DFT results

r2SCAN-D4//ωB97X-D3(BJ) run on gas-phase dissociative ionization e⁻ + CH2(SiMe3)2 → (CH3)3SiCHSi(CH3)3⁺ (rearranged) + H + 2 e⁻, parent molecule: bis(trimethylsilyl)methane (remark: not checked against measurements) finished: thermochemical threshold energy at 0 K = 10.12 eV
HSE06 ΔSCF on r2SCAN+rVV10 geometries run on α-cristobalite SiO2(101) with 4.9 Q³ silanols/nm², surface O atom (bonded to Si, and to Hf of the adsorbate; 0.3 Å below the adsorbate-free surface's top heavy atom) beside the adsorbed product of the step Hf-O-H* + LaCp3 → Hf-O-La(C5H5)2* + CpH (earlier: HfCl4 binds at O-H and loses Cl as HCl, then H2O replaces the grafted group's Cl with OH, releasing HCl (three times)), coverage 0.61 per nm² (remark: its lab check passed, but had no case like this; the product may have lower forms) finished: core-level O 1s binding energy (from the vacuum level of the adsorbate-free surface, calibrated to one measured line) = 537.14 eV, core-level O 1s binding-energy shift (relative to the substrate's own line) = -0.81 eV
HISS run on •N≡Ga3 center near the Si3N4 interface with polar GaN surfaces, 0.8 Å into the GaN from interface 2, the N face, (000-1), of GaN against Si3N4, total charge 0, reaction: N-H + H′2 → N-H′ + HH′ (remark: one path at one site in one model; an end point may not be fully relaxed; not checked against measurements) finished: energy of the final state relative to the neutral passivated site alone and H2 in the gas = 0.34 eV
ωB97M-V/SMD//B3LYP-D4 with no outer waters run on [Fe(C3H4N2)(OH)(H2O)4]²⁺(aq), octahedral, sextet, ligand bound by 1 ring N, protonated at ring N; ligand, in any protonation state: imidazole finished: HOMO energy = -9.526 eV, LUMO energy (may be a diffuse state) = -1.412 eV, continuum solvation energy = -845.9 kJ/mol, dipole moment (about the center of mass) = 7.04 D
r2SCAN run on amorphous oxide with a metal composition of In:Ga:Zn = 1:1:2, O atom (bonded to 1 Ga and 2 Zn; 3.27 Å from the defect) at interstitial H (charge +1; as a hydroxyl; nearest metals Ga at 2.4 Å, Ga at 2.6 Å, In at 2.8 Å, Zn at 3.1 Å and In at 3.3 Å) (remark: such values missed their lab check; a learned potential made the glass) finished: quadrupole coupling C_Q of ¹⁷O = 4.97 MHz, field-gradient asymmetry η = 0.65
ωB97M-V/SMD//B3LYP-D4 run on TS2 of the aqueous Si(OH)3-N(CH3)2 + HF + H3O⁺ reaction (Si–N cleavage, cluster model of SiCN), 3 further explicit waters, etchant at 1 mol/L, its parts already together, associative path; at this point: Si-N breaks and H transfer finished: Si-N Wiberg bond order (bond to the leaving group) = 0.07, intrinsic atomic orbital charge on the central Si = 1.99 e, intrinsic atomic orbital charge on the leaving N = -0.51 e
PBEsol ΔSCF on HSE06 geometries run on a-HfO2/a-In2O3 stack, In atom (bonded to 5 O at 2.05 to 2.26 Å; 2.8 Å from the defect's centre; 2.4 Å into the amorphous In2O3 from the interface) at an O vacancy with added NH (charge +4; 1.3 Å into the amorphous In2O3 from the interface) in a stack (remark: atoms' shifts narrowly missed their lab check; one small model of the interface; includes a wider rearrangement of the stack; atoms move off their sites; the passivant doesn't stay bonded at the defect) finished: core-level In 3d binding-energy shift (relative to the same atom without the defect) = 0.58 eV, initial-state part of the In 3d shift (relative to the same atom without the defect) = 0.70 eV, final-state (screening) part of the In 3d shift (relative to the same atom without the defect) = -0.12 eV
scalar-relativistic r2SCAN run on pair of neutral He atoms in vacuum, lowest electronic state found, relative to the separate atoms (remark: this method missed its lab check on noble gases' repulsion below 80 eV) finished: interaction energy (2 Å apart) = 0.074 eV, interaction energy (2.2 Å apart) = 0.036 eV